Computed values

a short-circuited IrO2(110)/P4mm-PbTiO3(001)/IrO2(110) heterostructure with O-terminated IrO2 at both interfaces (11 cation planes thick, ending in PbO, rutile IrO2 strained to fit the film, single domain) was studied in PBEsol on r²SCAN+rVV10 geometries (remark: the same calculation in HSE06 missed its lab check; an electrode reconstructed; an interface reacted), where its EC − EF at the interface that the polarisation points away from equals 1.08 eV, its electron Schottky barrier height with polarization pointing toward the interface equals 0.74 eV, its Schottky barrier for holes ΦBp (P away from the contact) equals 0.60 eV and its hole Schottky barrier height with polarization pointing toward the interface equals 0.94 eV.
A Cl atom (bonded to Nb; Cl-Nb 2.37 Å) of intact adsorbed NbCl5 on clean (0001)-oriented α-Al2O3 surface (adsorbed at an areal density of 0.73/nm²) was studied in r²SCAN on r²SCAN+rVV10 geometries (remark: at best metastable, as a reacted form is lower), where its net Bader charge of the chlorine atom in the ground state equals -0.47 e.
Within harmonic transition-state theory on RPBE//rev-vdW-DF2, the reaction Al(CH3CH(CH2)CH3)2(Cp)* → Al(CH3CH(CH2)CH3)(Cp)* + CH3CH(CH2)CH3* on Al/Cu-terminated θ-CuAl2(101) is found to have a base-10 logarithm of the per-site reverse rate constant in s⁻¹ at 300 °C and unit coverages of 4.0 and a log10 of the fraction of gas-phase collisions with the surface that lead to reaction at 300 °C of -14.2.
Within HISS, a Si dangling bond (backed by three Si, a centre of the Pb family) with added Cl near the interface of SiO2 on Si0.75Ge0.25(110) coherently strained to Si (at a depth of 0.8 Å in the Si0.75Ge0.25 from interface 2) (remark: one site in one model; the site was built around H, so may be tight; a lower structure may be missing; not checked against measurements) is found to have a ΔE_rxn for passivation at EF = (EC + EV)/2 of Si0.75Ge0.25 (molecular Cl2 reservoir, negative = exothermic) of -1.79 eV and an energy of passivation by HCl with release of 1/2 H2 (exothermic if negative), Fermi level at mid-gap of Si0.75Ge0.25 of -0.77 eV.
the saddle-point geometry for S migrating into the stepped Ir(211) surface (1.4 S atoms per nm², between the lowest-energy surface and subsurface (depth ≤ 2.15 Å) sites) was studied in rev-vdW-DF2 (remark: the saddle leads to a state with a displaced host atom), where its lower of the two S vibrational frequencies perpendicular to the path (host atoms fixed) equals 251 cm-1 and its frequency ν of the stiffer of the two S vibrations perpendicular to the diffusion path, host held fixed equals 308 cm-1.
The reaction Ni* + 2 F* + H(Me2amd)(g) → Ni vacancy + NiF(Me2amd)(g) + HF(g) (Me2amd = N,N'-dimethylacetamidinate) at a top Ni atom (originally bonded to 5 F) on NiF2(110) (1.20 nm² cell) was studied in HSE06-D3(BJ)//r²SCAN+rVV10 (remark: r2SCAN+rVV10 missed its lab check on which materials etch), where its overall reaction energy, normalised to the number of atoms removed equals 4.73 eV.
Within DFT-r2SCAN, an O atom (bonded to 3 In; 3.68 Å from the defect) at an O vacancy (charge +2; the missing O was bonded to 4 In; nearest metals In at 2.2 Å, In at 2.4 Å, In at 2.7 Å, In at 2.7 Å and In at 3.3 Å) in amorphous InGaO_x (In/Ga = 3/1) (remark: such values missed their lab check; a learned potential made the glass; includes a lasting rearrangement of the glass) is found to have a nuclear quadrupole coupling constant C_Q of ¹⁷O of 6.06 MHz and an electric-field-gradient (EFG) asymmetry η of 0.15.
The Al_B defect in hexagonal BN (at the measured lattice, charge -1, spin 1/2, about Cs symmetry, nucleus: N with 2 B at 1.41 Å and 1 Al at 1.79 Å, 3.34 Å from the atom with the most spin) was studied in DD-PBE0 on HSE06 geometries (remark: this charge is never the stable one), where its ¹⁴N isotropic hyperfine coupling constant equals 12.0 MHz, its nitrogen-14 anisotropic hyperfine parameter (A∥ − a)/2 equals 2.62 MHz, its CQ(¹⁴N) equals -2.46 MHz and its local spin population from Voronoi analysis equals 0.050 electrons.
Within CCSD(T) with measured sublimation enthalpies, the reaction WH2Cp2(g) + 2 NH3(g) → W(s) + 4 C2H4(g) + 2 HCN(g) is found to have an enthalpy of reaction at 298 K of 2.98 eV.
missing O atom near the interface of amorphous HfO2 with amorphous SiO2, atomistic model 2 (5.3 Å into the amorphous SiO2 from interface 1, total charge 0, reaction: Si-Si + H2O → Si-OH + H-Si) was studied in HISS + transition-state theory with a kT/h prefactor (remark: one path at one site in one model; not checked against measurements), where its base-10 logarithm of the zero-point-corrected forward rate in s⁻¹ at 125 °C equals 0.0, its base-10 logarithm of the zero-point-corrected forward rate in s⁻¹ at 400 °C equals 5.5, its log10 of the reverse-reaction rate per second with zero-point vibrational energy correction, 125 °C equals -24.6 and its log10 of the reverse-reaction rate per second with zero-point vibrational energy correction, 400 °C equals -9.0.
Within DFT-r2SCAN, B_Mg-Ga_Mg in MgO (in the q = 0 charge state) (remark: such values missed their lab check) is found to have an initial-state ΔBE(O 1s) vs. defect-free crystal (single atom at r = 3.6 Å from defect center) of -1.07 eV and an initial-state ΔBE(O 1s) vs. defect-free crystal (single atom at r = 3.7 Å from defect center) of -1.08 eV.
An O atom (bonded to 2 In and 2 Zn; 3.97 Å from the defect) at interstitial H (charge -1; as H on metal; nearest metals Zn at 2.0 Å, In at 2.0 Å, Zn at 2.0 Å, Zn at 2.3 Å and Zn at 3.1 Å) in amorphous InZnO_x (In/Zn = 2/1) was studied in DFT-r2SCAN (remark: not checked against measurements; a learned potential made the glass; it may ionize in a larger cell; usually not the lowest form at this charge; without the cell's charged background, about 0.2 eV higher per unit of positive charge; with the core hole its sign may differ), where its initial-state ΔBE(O 1s) vs. the O mean in the defect-free film equals -0.12 eV and its defect-induced initial-state shift in the O 1s binding energy of the same atom equals -0.06 eV.
An O atom (bonded to 4 Zn at 1.96 to 2.09 Å) in amorphous In-Zn oxide (In:Zn = 1:5) (defect-free, quenched sample 6) was studied in LAK on r²SCAN geometries (remark: such values missed their lab check; a learned potential made the glass), where its nuclear quadrupole coupling constant C_Q of ¹⁷O equals 2.35 MHz.
Within r²SCAN on HSE06 geometries, S_O-Sr_Hf in monoclinic HfO2 (charge +1, spin 1/2, on the O site with 3 Hf at a mean 2.08 Å, about C1 symmetry, nucleus: S with 2 O at 1.66 to 2.03 Å, 3 Hf at 2.49 to 3.31 Å and 1 Sr at 2.74 Å, part of the defect and with the most spin) (remark: this charge is never the stable one) is found to have a ³³S NQCC of -47.8 MHz and a local spin population from Voronoi analysis of 0.469 electrons.
Within one-shot HSE06 on r²SCAN+rVV10 orbitals and geometries, a freestanding (001)-oriented rutile SnO2 (P42/mnm) film 10 cation layers thick (HF coverage of 1 per 23 Å² on each side) (remark: not checked against measurements; sensitive to the arrangement of H; the k-mesh can miss a band edge) is found to have an E_vac − E_CBM(bulk) at the surface with the higher vacuum level of 6.51 eV and a bulk-referenced electron affinity (lower-vacuum-level side) of 6.46 eV.
Within binary-encounter-Bethe (BEB) theory on G0W0 levels//ωB97X-D3(BJ), gaseous FeH(CO) (name: carbonylhydridoiron) (remark: not checked against measurements) is found to have a 10 eV total electron ionisation (EI) cross-section of 0.193 Å², a 12 eV total electron ionisation (EI) cross-section of 0.741 Å², a 15 eV total electron ionisation (EI) cross-section of 1.59 Å², a 20 eV total electron ionisation (EI) cross-section of 3.03 Å², a 30 eV total electron ionisation (EI) cross-section of 5.18 Å² and a 50 eV total electron ionisation (EI) cross-section of 7.03 Å².